DFT results

GGA-PBEsol gives a neutral Va_Ni center (site 4 of 4) in Ti₃CoNi₄Si₄ (Pm) (24-site supercell, all Δμ = 0 relative to the elemental phases) a formation energy of 2.55 eV.
PET-OMAD-S (machine-learned potential) predicts that a neutral Hᵢ center in Nb₂AlC MAX phase (32-site supercell, all Δμ = 0 relative to the elemental phases) has a formation energy of 0.01 eV.
GGA-PBEsol gives a neutral Cᵢ center in Si₄C₃Ge (Amm2) (48-site supercell, all Δμ = 0 relative to the elemental phases) a formation energy of 1.83 eV.
PET-OMat-S (machine-learned potential) gives a neutral Gaᵢ center in InGa₃Sb₄ (Amm2) (32-site supercell, all Δμ = 0 relative to the elemental phases) a formation energy of 1.07 eV.
r2SCAN meta-GGA predicts that a neutral Ga_As center in InGaNAs (R3m) (28-site supercell, all Δμ = 0 relative to the elemental phases) (remark: doubtful: it includes the strain energy of another functional's geometry) has a formation energy of 1.93 eV.
PET-OMat-S (machine-learned potential) predicts that a neutral Ti_Al center in Ti₂AlC MAX phase (P6₃/mmc) (32-site supercell, all Δμ = 0 relative to the elemental phases) has a formation energy of 1.14 eV.
GGA-PBE gives a neutral Va_W center in WO₃ (Cmcm) (in the tungsten-rich limit, using a cell of 32 atoms) (remark: doubtful: the cell isn't fully relaxed) a formation energy of 13.69 eV.
r2SCAN meta-GGA predicts that a neutral As_In center in In₂AlAs₃ (I4̄m2) (30-site supercell, all Δμ = 0 relative to the elemental phases) (remark: doubtful: it includes the strain energy of another functional's geometry) has a formation energy of 2.09 eV.
PBE+D3(BJ) gives a neutral Sb-on-Bi antisite (site 3 of 3) in Bi3SbTe6 (Cm) (30-atom cell, from the pure elements) a formation energy of 0.26 eV.
GGA-PBE predicts that a neutral H interstitial in Zr (Fm-3m) (27-atom cell, from the pure elements) (remark: doubtful: it includes the strain energy of another functional's geometry) has a formation energy of -0.70 eV.
DFT-LDA predicts that a neutral Si vacancy (site 6 of 9) in GeSi9 (R3m) (40-atom cell, Si-rich) (remark: doubtful: it includes the strain energy of another functional's geometry) has a formation energy of 3.68 eV.
MACE-MPA-0 (machine-learned potential) predicts that a neutral Mo_Al center (next to 10 Al and 2 Mo) in MoAl₅ (R3̄c) (in the molybdenum-rich limit, using a cell of 48 atoms) has a formation energy of 0.03 eV.
SevenNet-0 (machine-learned potential) predicts that a neutral Pb vacancy (next to 6 Te) in Pb3MgSe2Te2 (R-3m) (32-atom cell, from the pure elements) has a formation energy of 0.91 eV.
r2SCAN meta-GGA gives a neutral Va_Ge center (next to 3 S and 3 Se) in SnGe₃SSe₃ (R3m) (32-site supercell, all Δμ = 0 relative to the elemental phases) a formation energy of 0.26 eV.
DFT-LDA predicts that a neutral Va_C center (next to 3 Si and 1 Ti) in TiSiC₂ (P6₃mc) (32-site supercell, all Δμ = 0 relative to the elemental phases) (remark: doubtful: it includes the strain energy of another functional's geometry) has a formation energy of 2.16 eV.
GGA-PBEsol predicts that a neutral Va_Ti center in ZrTiN₂ (R3̄m) (28-site supercell, all Δμ = 0 relative to the elemental phases) has a formation energy of 3.51 eV.
DFT-LDA predicts that a neutral Te interstitial in Hf4SSe6Te (Pm) (24-atom cell, from the pure elements) (remark: doubtful: it includes the strain energy of another functional's geometry) has a formation energy of 2.37 eV.
vdW-DF gives a neutral Zr_Ti center in Pb₃ZrTi₂O₉ (Cmm2) (30-site supercell, all Δμ = 0 relative to the elemental phases) (remark: doubtful: it includes the strain energy of another functional's geometry) a formation energy of -0.07 eV.
MACE-MPA-0 (machine-learned potential) predicts that a neutral Va_O center (site 3 of 4) in LaYHf₂O₇ (Imma) (44-site supercell, all Δμ = 0 relative to the elemental phases) has a formation energy of 5.54 eV.
GGA-PBEsol gives a neutral Cs vacancy in Cs2PtI6 (Fm-3m) (36-atom cell, from the pure elements) (remark: doubtful) a formation energy of 4.12 eV.
GGA-PBE gives a neutral Va_Se center in Sn₃Se₂Te (P3̄m1) (24-site supercell, all Δμ = 0 relative to the elemental phases) (remark: doubtful: it includes the strain energy of another functional's geometry) a formation energy of 1.99 eV.
DFT-LDA gives a neutral Zr_Ti center in Sr₃ZrTi₂O₉ (P3̄m1) (30-site supercell, all Δμ = 0 relative to the elemental phases) (remark: doubtful) a formation energy of 0.02 eV.
LAK predicts that a neutral Cd vacancy in spinel CdIn2O4 (Fd-3m) (28-atom cell, from the pure elements) (remark: doubtful: it includes the strain energy of another functional's geometry) has a formation energy of 6.56 eV.
vdW-DF-C09 gives a neutral Va_Al center in Cu₂ScAlO₄ (P2/m) (32-site supercell, all Δμ = 0 relative to the elemental phases) (remark: doubtful: it includes the strain energy of another functional's geometry) a formation energy of 9.02 eV.
r²SCAN+D3(BJ) gives a neutral Va_S center (next to 3 Cd and 1 Zn) in MgCd₂ZnS₄ (P3m1) (32-site supercell, all Δμ = 0 relative to the elemental phases) a formation energy of 3.02 eV.
PET-MAD-S 1.6 (machine-learned potential) predicts that a neutral Sn vacancy in SnSiGe2 (P-4m2) (32-atom cell, from the pure elements) has a formation energy of 2.16 eV.
PET-OMat-S (machine-learned potential) gives a neutral Seᵢ center in zinc-blende CdSe (F4̄3m) (in the cadmium-rich limit, using a cell of 32 atoms) a formation energy of 2.74 eV.
vdW-DF gives a neutral Va_N center (next to 6 Sc) in Sc₃InN₄ (P4/mmm) (32-site supercell, all Δμ = 0 relative to the elemental phases) (remark: doubtful: it includes the strain energy of another functional's geometry) a formation energy of 4.42 eV.
GGA-PBE gives a neutral Ni-on-Co antisite (site 2 of 2) in Co4NiSi10 (P-1) (30-atom cell, from the pure elements) a formation energy of 0.11 eV.
GGA-PBE predicts that a neutral Va_P center (site 4 of 4) in TaNb₆P₇ (P6̄m2) (42-site supercell, all Δμ = 0 relative to the elemental phases) (remark: doubtful) has a formation energy of 3.74 eV.
PBE+D3 predicts that a neutral Asᵢ center in In₅P₂AsSb₂ (P1) (30-site supercell, all Δμ = 0 relative to the elemental phases) (remark: doubtful: it includes the strain energy of another functional's geometry) has a formation energy of 2.28 eV.
PW91 gives a neutral Ti vacancy (8-fold site) in Ti5Ge3 (P63/mcm) (32-atom cell, Ti-rich) (remark: doubtful: it includes the strain energy of another functional's geometry) a formation energy of 1.95 eV.